Computed values

Calculations on Sn_W at the (211) twin boundary in C11b WSi2 (solute on the roomiest W site, 0.85 nm² of boundary per solute atom) with r²SCAN (remark: not checked against measurements) yield a solute binding energy relative to a substitutional site in bulk WSi2, negative if bound of -1.29 eV.